Computed values

| compound | case | functional | remark | result |
|---|---|---|---|---|
| single gas-phase pair of neutral N and Sc atoms | lowest-lying state found, unrestricted orbitals | scalar-relativistic MP2 | less sure, as one determinant describes the pair poorly; unlike r2SCAN's | net number of unpaired spins (0.9 Å apart) 2 |
| gaseous ZrS2 | name: zirconium disulfide | ωB97X-D3(BJ) | - | harmonic wavenumber (mode 1 of 3 in ascending order) 153 cm-1; harmonic wavenumber (mode 2 of 3 in ascending order) 557 cm-1; harmonic wavenumber (mode 3 of 3 in ascending order) 561 cm-1 |